Computed values

| Compound | Space group | Theory | Result |
|---|---|---|---|
| TaTiZn4 | Pmmm | r2SCAN meta-GGA | density 9.076 g/cm³; mean distance to the nearest neighbour 2.561 Å; lattice constant a 2.921 Å; lattice constant b 4.211 Å; lattice constant c 7.294 Å; mean distance from the Ta site to its 14 nearest neighbours 2.852 Å |
| ZnHg5Te6 | I222 | r2SCAN meta-GGA | mean distance from Hg to its 4 nearest neighbours 2.929 Å |
| LaRh2GeP | I4mm | PET-OMAD-S (machine-learned potential) | lowest optical phonon at the zone centre (negative if imaginary) 111.5 cm⁻¹ |
| Hf2Zr4TiVN4 | Imm2 | r2SCAN+SOC | calculated band gap 0.00 eV |